{"compound": "In2SnBr2I2(010) slab", "space_group": "C2/m, monoclinic", "system": "10.8 Å thick layer", "method": "r2SCAN meta-GGA", "conduction band minimum below the vacuum level [eV]": 4.02}
{"compound": "Ca2Pt4Al3Si", "space_group": "P-4m2", "system": "Ga substituting for Al (5-fold site), 1 in 12", "method": "GGA-PBEsol", "D(E) averaged from about 0.4 eV below to about 0.4 eV above E_F [states/eV per atom]": 0.462}
{"compound": "Ba3BiO", "space_group": "Pm-3m, cubic", "method": "HISS", "remark": "doubtful", "D(E) averaged from about 0.4 eV below to about 0.4 eV above E_F [states/eV per atom]": 0.541}
{"compound": "MoWRu4Ni4", "space_group": "Amm2, orthorhombic", "method": "r2SCAN meta-GGA", "atomic volume [Å^3/atom]": 12.8}
{"compound": "Y2ScCu3(101) slab", "space_group": "P4/mmm, tetragonal", "system": "12.7 Å thick layer", "method": "SG4", "electron work function [eV]": 3.26}
{"compound": "HfTiRu6C", "space_group": "F-43m", "method": "MS-B86bl", "calculated bandgap [eV]": 0.00}
{"compound": "La3Ag3Zn8", "space_group": "C2/m, monoclinic", "system": "substitutional Hf on the La site (Hf_La) (site 1 of 2), 1 of 6 replaced", "method": "GGA-PBEsol", "cell length a [Å]": 9.969, "lattice constant b [Å]": 13.23, "cell length c [Å]": 4.458, "average of the 16 shortest interatomic distances from the doping site [Å]": 3.252, "volumetric strain based on volume per atom [%]": -2.334}
{"compound": "perovskite LuGaO3(100) slab", "system": "11.0 Å thick layer", "method": "HSE06 hybrid DFT", "calculated E_g (direct) [eV]": 4.179}
{"compound": "FeRuCoNi", "space_group": "Fmmm, orthorhombic", "method": "PET-OMat-S (machine-learned potential)", "incompressibility [GPa]": 140}
{"compound": "Ba2PtCu", "space_group": "R3m", "method": "GGA-PBEsol", "atomic volume [Å^3/atom]": 34.9}
{"compound": "manganese aluminum germanide", "space_group": "I4mm, tetragonal", "method": "SevenNet-0 (machine-learned potential)", "VRH shear modulus G [GPa]": 42.20, "Young's modulus (Voigt–Reuss–Hill average) [GPa]": 114.2, "single-crystal elastic constant C11 [GPa]": 143.2, "single-crystal elastic constant C12 [GPa]": 116.5, "single-crystal elastic constant C13 [GPa]": 100.4, "single-crystal elastic constant C33 [GPa]": 279.6}
{"compound": "ScAlCl6", "space_group": "R3", "system": "neutral Cl vacancy (site 2 of 2), 32-atom cell, from the pure elements", "method": "rev-vdW-DF2", "formation enthalpy [eV]": 4.07}
{"compound": "BaSrPdAl(11-20) slab", "space_group": "R3m, rhombohedral", "system": "8.8 Å thick layer", "method": "HSE06 hybrid DFT", "D(E) averaged from about 0.2 eV below to about 0.2 eV above E_F [states/eV per atom]": 0.820}
{"compound": "A15 V3Co", "system": "substitutional Fe on the vanadium site (Fe_V), 1 of 24 replaced", "method": "DFT-LDA", "remark": "doubtful: it includes the strain energy of another functional's geometry", "ΔE_sub [eV]": 0.06}
{"compound": "InSeO3F(010) slab", "space_group": "P21/m, monoclinic", "system": "10.2 Å thick layer", "method": "GGA-PBEsol", "surface energy per unit area [J/m²]": 0.31}
{"compound": "TiMo2Al2(100) slab", "space_group": "P4/mbm, tetragonal", "system": "6.7 Å thick layer", "method": "r²SCAN+SOC", "electron work function [eV]": 4.22}